Calculated properties

Formula; Symmetry; Case; Method; Remark; Result
ordered zinc-blende Si0.5Ge0.5; -; Ta_i diffusion, q=+1, unpaired electrons: 2; HSE; -; migration energy Em for 3D transport 2.04 eV
quartz-type gallium orthophosphate; -; substitutional magnesium impurity at the gallium site (Mg_Ga); r2SCAN with HSE06 band edges; further charges may be stable; spectral width of the emission at T = 300 K (e⁻ capture, initial q = 0) 0.86 eV
θ-aluminum oxide; -; Si_i diffusion, q=+4; HSE; In r2SCAN a form with the displaced host atom further from the guest, or the host further rearranged, lies up to 0.2 eV below the lowest compact form; E_mig along [0 1 0] 1.41 eV
cubic ordered InAs0.75P0.25; P-43m; phosphorus on the arsenic site (P_As), optimal growth conditions for forming the defect; r2SCAN+rVV10 with HSE06 band edges; -; ΔHf (EF = E_VBM + Eg/2) -0.01 eV
hexagonal lanthana; -; Ni_i diffusion, q=0; CCSD(T) embedded in RPA+; this method missed its lab check; activation energy for migration in the (0 0 1) plane 0.55 eV
YSi0.5Ga0.5; Cmcm; random alloy; r²SCAN; -; formation energy -0.8 eV atom⁻¹
NaTa3O8; Ibam; Ta vacancy, site 8j at 0.24 0.26 0, in the growth that favours it most; r2SCAN with HSE06 band edges; further charges may be stable; "defect formation energy at the valence band maximum (q = -3) 13.20 eV; defect formation energy at the valence band maximum (q = -4) 15.81 eV; defect formation energy at the valence band maximum (q = -5) 17.66 eV"
triclinic RbZn2(HPO4)(PO4); P-1; (010)-oriented surface, H termination above ZnO2, from the bulk band edges; r²SCAN; -; IP 6.5 eV
BaAs2O6; C2/c; Cr on As's site, site 4e at 0 0.69 0.25; r2SCAN with HSE06 band edges; -; "(2-/3-) defect level above the top of the valence band 4.72 eV; (2-/3-) defect level below the bottom of the conduction band 0.28 eV"
triclinic ordered Hf0.75Zr0.25O2; P1; substitutional iron impurity at the hafnium site (Fe_Hf), position 1a, x/a = 0.53, y/b = 0.5, z/c = 0.94; r2SCAN with HSE06 band edges; -; "ZPL position for hole capture by a center of charge -2 3.56 eV; lattice relaxation energy for hole capture by the -2 charge state 0.83 eV; mean energy of the phonons coupled to hole capture by a centre of charge -2 63 meV; Huang–Rhys factor (lower bound) for hole capture in the -2 charge state 13.2; classical barrier height Eb for nonradiative h⁺ capture at q = -2 2.25 eV; emission maximum assuming radiative hole capture by a center of charge -2 2.73 eV"
InSe3; P1; F on Se's site, site 1a at 0.56 0.9 0.86, in the growth that favours it most; r2SCAN+rVV10 with HSE06 band edges; -; "defect formation energy at the valence band maximum (q = +1) 0.46 eV; defect formation energy at the valence band maximum (q = 0) 1.48 eV; defect formation energy at the valence band maximum (q = -1) 1.61 eV"
Bi4O7; P-1; (110) surface, ending in Bi over O; r²SCAN; -; perpendicular relaxation of the outermost bismuth atoms away from the slab's central plane -0.13 angstrom